First-principles data

crystal  case  theory  remark  result
low-density a-InGaZnO4 model with ρ = 5.24 g·cm⁻³  Ga atom (neighbours O at 1.83, 1.86, 1.87 and 1.93 Å; nearest metal Zn at 2.96 Å; 3.72 Å from the defect) at an O vacancy (charge +2; the missing O was bonded to 1 In and 2 Ga; nearest metals Ga at 1.9 Å, Ga at 2.0 Å, In at 2.6 Å, In at 3.0 Å and Zn at 3.5 Å)  LAK ΔSCF on r2SCAN geometries  not checked against measurements; a learned potential made the glass; without the cell's charged background, about 0.2 eV higher per unit of positive charge  ΔBE(Ga 2p) relative to the Ga mean in the defect-free film 0.68 eV
amorphous form of Ga2O3  Ga atom (neighbours O at 1.85, 1.85 and 1.92 Å; H at 1.54 Å; nearest metal Ga at 2.97 Å; 1.54 Å from the defect) at interstitial H (charge -1; as H on metal; nearest metals Ga at 1.5 Å, Ga at 2.7 Å, Ga at 2.9 Å, Ga at 3.1 Å and Ga at 3.4 Å)  LAK ΔSCF on r2SCAN geometries  not checked against measurements; a learned potential made the glass; usually not the lowest form at this charge; without the cell's charged background, about 0.2 eV higher per unit of positive charge  ΔBE(Ga 2p) relative to the Ga mean in the defect-free film -0.42 eV
SiO2 on the polar faces of GaN  Ga atom (bonded to 3 N at 1.97 to 2.10 Å and 1 Ga at 2.67 Å; 1.8 Å from the defect's centre; 5.8 Å into the GaN from the interface at the Ga face (0001) of GaN) at an N vacancy (charge -1; 5.9 Å into the GaN from the interface at the N face (000-1) of GaN) in a stack  HSE06 ΔSCF  atoms' shifts narrowly missed their lab check; one small model of the interface  ΔBE(Ga 2p) vs. the interior average of defect-free GaN -0.79 eV
low quartz (SiO2)  gallium-on-silicon substitution paired with a sulfur-on-oxygen substitution, charge +1, atom: Ga with 3 O at 1.75 to 2.06 Å and 1 S at 2.34 Å, part of the defect  r2SCAN ΔSCF  such values missed their lab check, which had only other elements  Ga 2p core-level shift with respect to Ga_Si in the -1 charge state 3.18 eV; Ga 2p BE shift due to initial-state effects, relative to the Ga-on-Si defect at q = -1 3.63 eV; Ga 2p XPS shift due to final-state effects (referenced to gallium substituting for silicon in the -1 charge state) -0.45 eV
amorphous In-Ga-Zn oxide (In:Ga:Zn = 2:2:1)  Ga atom (neighbours O at 1.84, 1.86, 1.88, 2.00 and 2.24 Å; nearest metal In at 2.83 Å), defect-free, quenched sample 1  HSE06 ΔSCF on r2SCAN geometries  not checked against measurements; a learned potential made the glass  ΔBE(Ga 2p) relative to the Ga mean in the defect-free film -0.09 eV
In-Ga-O in the amorphous phase (In:Ga at. ratio 1:1)  Ga atom (neighbours O at 1.80, 1.86 and 1.89 Å; H at 1.63 Å; nearest metal Ga at 2.83 Å; 1.63 Å from the defect) at an O vacancy holding two H (charge 0; as two H on metals; the missing O was bonded to 1 In and 2 Ga; nearest metals Ga at 1.9 Å, Ga at 2.0 Å, In at 2.2 Å, In at 3.2 Å and Ga at 3.2 Å)  r2SCAN ΔSCF  not checked against measurements; a learned potential made the glass  ΔBE(Ga 2p) relative to the Ga mean in the defect-free film -0.06 eV
coherently strained Al0.5Ga0.5N on GaN(0001)  mean line of the regular Ga atoms inside the Al0.5Ga0.5N in a stack  HSE06 ΔSCF  one small model of the interface; the alloy is an ordered stand-in; includes this model's interface dipole  Ga 2p binding energy shift relative to the average inside the GaN layer 0.18 eV
amorphous In-Ga-Zn-O (In:Ga:Zn = 2:3:1)  Ga atom (neighbours O at 1.87, 1.90, 1.91, 1.98 and 2.05 Å; nearest metal Zn at 2.66 Å), defect-free quenched configuration #2  r2SCAN ΔSCF  not checked against measurements; a learned potential made the glass  ΔBE(Ga 2p) relative to the Ga mean in the defect-free film 0.22 eV
amorphous SiO2 film on amorphous InGaZnO4  Ga atom (bonded to 4 O at 1.81 to 1.93 Å; 3.2 Å from the defect's centre; 3.6 Å into the amorphous InGaZnO4 from the interface) at an O vacancy (charge +2; 1.3 Å into the amorphous InGaZnO4 from the interface) in a stack  PBEsol ΔSCF on HSE06 geometries  atoms' shifts narrowly missed their lab check; one small model of the interface; includes a wider rearrangement of the stack; atoms move off their sites  Ga 2p binding energy shift relative to the average inside the defect-free amorphous InGaZnO4 0.36 eV; initial-state (IS) core-level shift ΔEIS of Ga 2p, with the mean binding energy inside the defect-free amorphous InGaZnO4 taken as zero 0.37 eV; Ga 2p binding energy shift arising from final-state effects, relative to the average line inside the amorphous InGaZnO4 in the absence of the defect -0.01 eV
In-Ga-O in the amorphous phase (In:Ga at. ratio 1:2)  Ga atom (neighbours O at 1.84, 1.93, 1.94, 1.97 and 1.99 Å; nearest metal Ga at 3.02 Å; 2.48 Å from the defect) at interstitial H (charge +1; as a hydroxyl; nearest metals Ga at 2.5 Å, Ga at 2.5 Å, Ga at 2.7 Å, Ga at 3.3 Å and Ga at 3.5 Å)  LAK ΔSCF on r2SCAN geometries  not checked against measurements; a learned potential made the glass; without the cell's charged background, about 0.2 eV higher per unit of positive charge  ΔBE(Ga 2p) relative to the Ga mean in the defect-free film 0.20 eV
Al2O3 on In0.5Ga0.5As(110)  Ga atom (bonded to 1 O at 2.12 Å and 3 As at 2.42 to 2.57 Å; 1.0 Å into the In0.5Ga0.5As from the interface) in a stack  HSE06 ΔSCF  atoms' shifts narrowly missed their lab check; one small model of the interface; the alloy is an ordered stand-in  Ga 2p binding energy shift relative to the average inside the In0.5Ga0.5As layer 0.56 eV
Ga-Zn-O in the amorphous phase (Ga:Zn at. ratio 1:1)  Ga atom (neighbours O at 1.81, 1.86, 1.89, 2.06 and 2.13 Å; nearest metal Ga at 2.78 Å; 2.4 Å from the defect) at interstitial H (charge +1; as a hydroxyl; nearest metals Ga at 2.4 Å, Ga at 2.4 Å, Ga at 2.9 Å, Ga at 3.1 Å and Ga at 3.7 Å)  r2SCAN ΔSCF  not checked against measurements; a learned potential made the glass; without the cell's charged background, about 0.2 eV higher per unit of positive charge  ΔBE(Ga 2p) relative to the Ga mean in the defect-free film 0.13 eV
amorphous Ga-Zn oxide (Ga:Zn = 2:1)  Ga atom (neighbours O at 1.86, 1.97, 1.99 and 1.99 Å; H at 1.62 Å; nearest metal Ga at 2.69 Å; 1.62 Å from the defect) at an O vacancy holding one H (charge -1; as H on metal; the missing O was bonded to 3 Ga; nearest metals Ga at 1.8 Å, Ga at 2.4 Å, Ga at 2.5 Å, Ga at 2.6 Å and Zn at 3.0 Å)  LAK ΔSCF on r2SCAN geometries  not checked against measurements; a learned potential made the glass; metals trap two of the electrons, and in HSE06 such forms are almost never as stable as charge +1; without the cell's charged background, about 0.2 eV higher per unit of positive charge  ΔBE(Ga 2p) relative to the Ga mean in the defect-free film -0.81 eV
amorphous In-Ga-Zn-O (In:Ga:Zn = 1:3:2)  Ga atom (neighbours O at 1.83, 1.86, 1.87 and 1.89 Å; nearest metal Ga at 3.09 Å; 2.32 Å from the defect) at interstitial H (charge +1; as a hydroxyl; nearest metals Ga at 2.3 Å, Zn at 2.4 Å, Ga at 3.3 Å, Zn at 3.3 Å and Zn at 3.4 Å)  r2SCAN ΔSCF  not checked against measurements; a learned potential made the glass; without the cell's charged background, about 0.2 eV higher per unit of positive charge  ΔBE(Ga 2p) relative to the Ga mean in the defect-free film 0.71 eV
amorphous Ga-Zn oxide (Ga:Zn = 1:2)  Ga atom (neighbours O at 1.83, 1.83, 1.84 and 1.88 Å; nearest metal Zn at 3.06 Å; 2.4 Å from the defect) at interstitial H (charge +1; as a hydroxyl; nearest metals Ga at 2.4 Å, Zn at 2.5 Å, Zn at 2.5 Å, Zn at 2.6 Å and Zn at 2.8 Å)  r2SCAN ΔSCF  not checked against measurements; a learned potential made the glass; includes a lasting rearrangement of the glass; without the cell's charged background, about 0.2 eV higher per unit of positive charge  ΔBE(Ga 2p) relative to the Ga mean in the defect-free film 0.42 eV
α-GaN  arsenic-on-nitrogen substitution paired with the hydrogen interstitial, charge -1, atom: Ga with 1 H at 1.61 Å, 3 N at 1.99 to 2.00 Å and 1 As at 2.30 Å, 1.6 Å from the defect  r2SCAN ΔSCF  such values missed their lab check, which had only other elements  Ga 2p BE shift vs. pristine crystal -1.10 eV; initial-state contribution to the Ga 2p core-level shift relative to the perfect crystal -0.81 eV; final-state relaxation contribution to the Ga 2p BE shift from the perfect-lattice value -0.29 eV
amorphous Ga-Zn oxide (Ga:Zn = 1:5)  Ga atom (neighbours O at 1.82, 1.83, 1.85 and 1.94 Å; nearest metal Zn at 2.99 Å; 3.6 Å from the defect) at interstitial H (charge +1; as a hydroxyl; nearest metals Zn at 2.6 Å, Zn at 2.7 Å, Zn at 2.8 Å, Zn at 3.0 Å and Zn at 3.0 Å)  HSE06 ΔSCF on r2SCAN geometries  not checked against measurements; a learned potential made the glass; includes a lasting rearrangement of the glass; without the cell's charged background, about 0.2 eV higher per unit of positive charge  ΔBE(Ga 2p) relative to the Ga mean in the defect-free film -0.19 eV
amorphous Al2O3 on amorphous InGaZnO4  Ga atom (bonded to 3 O at 1.83 to 1.98 Å and 1 N at 1.89 Å; bonded to the added N; 3.9 Å into the amorphous InGaZnO4 from the interface) at an O vacancy with added N (charge -1; 2.5 Å into the amorphous InGaZnO4 from the interface) in a stack  PBEsol ΔSCF on HSE06 geometries  atoms' shifts narrowly missed their lab check; one small model of the interface; includes a wider rearrangement of the stack  Ga 2p core-level shift (CLS) referenced to the same atom in the defect-free cell -0.55 eV; initial-state contribution to the Ga 2p core-level shift relative to the same atom without the defect -0.37 eV; ΔEB^final(Ga 2p), screening term only, vs. the same atom without the defect -0.18 eV
amorphous In-Ga-Zn-O (In:Ga:Zn = 5:1:3)  Ga atom (with a share of the trapped electrons; neighbours O at 1.84, 1.91 and 1.92 Å; nearest metal In at 2.84 Å; 1.83 Å from the defect) at an O vacancy (charge 0; the missing O was bonded to 2 In, 1 Ga and 1 Zn; nearest metals Ga at 1.8 Å, In at 2.1 Å, In at 2.1 Å, Zn at 2.5 Å and Ga at 3.5 Å)  r2SCAN ΔSCF  not checked against measurements; a learned potential made the glass  ΔBE(Ga 2p) relative to the Ga mean in the defect-free film -0.34 eV
amorphous In-Ga-Zn-O (In:Ga:Zn = 1:2:1)  Ga atom (neighbours O at 1.81, 1.86 and 1.92 Å; H at 1.55 Å; nearest metal Zn at 2.99 Å; 1.55 Å from the defect) at an O vacancy holding one H (charge -1; as H on metal; the missing O was bonded to 3 In and 1 Ga; nearest metals Ga at 2.3 Å, In at 2.3 Å, In at 2.4 Å, In at 2.5 Å and Zn at 3.1 Å)  HSE06 ΔSCF on r2SCAN geometries  not checked against measurements; a learned potential made the glass; it may ionize in a larger cell; metals trap two of the electrons, and in HSE06 such forms are almost never as stable as charge +1; includes a lasting rearrangement of the glass; without the cell's charged background, about 0.2 eV higher per unit of positive charge  ΔBE(Ga 2p) relative to the Ga mean in the defect-free film -0.13 eV
amorphous HfO2 on amorphous InGaZn4O7  Ga atom (bonded to 4 O at 1.79 to 1.94 Å; 5.2 Å into the amorphous InGaZn4O7 from the interface) in a stack  HSE06 ΔSCF  atoms' shifts narrowly missed their lab check; one small model of the interface  Ga 2p chemical shift from the average binding energy in the bulk-like region of the amorphous InGaZn4O7 0.18 eV
zinc-blende GaAs  phosphorus-on-gallium substitution, charge +2, atom: Ga with 4 As at 2.43 to 2.53 Å, 4.0 Å from the defect  HSE06 ΔSCF on r2SCAN geometries  such values missed their lab check, which had only other elements; one k-point can split like atoms by about 0.3 eV  Ga 2p BE shift vs. pristine crystal 0.54 eV
In-Ga-O in the amorphous phase (In:Ga at. ratio 1:5)  Ga atom (neighbours O at 1.84, 1.86, 1.86 and 1.89 Å; nearest metal Ga at 3.00 Å), defect-free quenched configuration #2  r2SCAN ΔSCF  not checked against measurements; a learned potential made the glass  ΔBE(Ga 2p) relative to the Ga mean in the defect-free film 0.14 eV
pseudomorphic Al0.25Ga0.75N on GaN(0001)  Ga atom (bonded to 1 H at 1.84 Å and 4 N at 1.98 to 2.04 Å; bonded to the added H; 4.2 Å into the Al0.25Ga0.75N from the interface at the Ga face (0001) of GaN) (the lower in binding energy of 2 such) at interstitial H (charge -1; 4.8 Å into the Al0.25Ga0.75N from the interface at the Ga face (0001) of GaN) in a stack  PBEsol ΔSCF on HSE06 geometries  atoms' shifts narrowly missed their lab check; one small model of the interface; the alloy is an ordered stand-in; includes this model's interface dipole  ΔBE(Ga 2p) vs. the interior average of defect-free GaN -0.56 eV; Ga 2p binding energy shift due to initial-state effects, relative to the line averaged over the GaN interior before the defect is introduced -0.62 eV; core-hole screening term in the gallium 2p photoemission shift from the mean line inside the GaN before the defect is introduced 0.06 eV